DFT results

Q: What does HSE06-D3(BJ)//r²SCAN+rVV10 give for the ligand transfer F* + SiHCl(CH3)2 → Cl* + SiHF(CH3)2, which hands Cl to a top Ga atom (originally bonded to 3 F and 2 O) on F-terminated β-Ga2O3(010) (11.6 F/nm²) (1.37 nm² supercell) (remark: not checked against measurements; the ligand ends on another atom; the surface is metastable, as it has a lower form)?
A: The reaction energy from the strongest-bound state located to the separated products is 1.09 eV.